Calculated properties

Ga3 In1 S4 [R3m], 8 GPa by rev-vdW-DF2 → hole mass (harmonic mean over directions) 0.332 m_e